DFT results

Formula; Symmetry; Case; Theory; Remark; Result
diamond cubic Si; Fd-3m; nitrogen–sulfur defect pair (N_i–S_Si), spin magnetic moments of 0 and 1 μB in charge states +1 and 0, respectively; HISS; "depends on the cell's size; this method missed its lab check"; "charge-state transition level (+1/0) referenced to the VBM 1.39 eV; donor ionization energy (+1/0) 0.03 eV"
the Al-terminated θ-CuAl2(110) / 3.3 N atoms per nm² / Al2-terminated θ-CuAl2(110) junction; -; listed from the bottom up, close-packed rows parallel; r²SCAN; an idealized interface; "nearest-neighbour N–Al spacing (minimum) 1.86 Å; nearest-neighbour N–Cu spacing (minimum) 3.12 Å"